- hexagonal CLiSi (space group #194): HSE06 hybrid DFT net moment 0.0 μB per atom
- rhombohedral Al₆Ca₃MgO₁₃ (space group #160): r2SCAN meta-GGA net moment 0.0 μB per atom
- hexagonal Al₁₂O₁₉Sr (space group #186): r2SCAN meta-GGA net moment 0.0 μB per atom
- Y2Cu3Zn14 (space group R-3m): r2SCAN meta-GGA net moment 0.0 μB per atom
- ThOs2P2 (space group P3221): r2SCAN meta-GGA net moment 0.0 μB per atom
- monoclinic As₆GeSi₇ (space group #12): r2SCAN meta-GGA net moment 0.0 μB per atom
- orthorhombic IMoNaO₆ (space group #18): r2SCAN+rVV10 net moment 0.0 μB per atom
- rhombohedral BBrEu₂N₂ (space group #166): r2SCAN meta-GGA (remark: the magnetic order is undecided) net moment 2.3 μB per atom
- InGaAsP (space group R3m): r2SCAN+rVV10 net moment 0.0 μB per atom
- tetragonal GeO₇Sr₃Ti (space group #107): r2SCAN meta-GGA net moment 0.0 μB per atom
- trigonal OSn₂Ti₆ (space group #164): r2SCAN meta-GGA (remark: the magnetic order is undecided) net moment 0.0 μB per atom
- tetragonal CaCo₂Si₂ (space group #139): r2SCAN meta-GGA net moment 0.0 μB per atom